DFT results

crystal, space group, case, method, result
Fe2Pd6Au, Fmmm, "(010) surface, 11.4 Å film", EAM (force field), specific surface energy 1.57 J m-2
BaCaSn, -, "(001) film, about 10 Å thick", DFT (r2SCAN), theoretical minimum direct band gap 0.506 eV